Computed values

Crystal & System & Theory & Remark & E$_{TS}$ relative to the separated reactants [eV] & ΔE‡ shift of the TS level by the inhibitor (inhibited − uninhibited, best site on each) [eV] \\
\hline
clean (111) facet of Cu & reaction AlHMe2 → AlHMe* + Me* (AlHMe2 = hydridodimethylaluminium) at a full inhibitor layer of aniline (bound by aniline → C6H6N* + ½ H2; 5.4 per nm²), 1.48 nm² surface unit cell & optB88-vdW//r2SCAN+rVV10 & not checked against measurements; an inhibitor lifts off the surface, over an unknown barrier; from a constrained structure, not a true saddle; includes a rearrangement of the surface; other bonds change too; the inhibitors move aside, over an unknown barrier; the top may be a constrained point on the way into the layer & 0.28 & 1.03 \\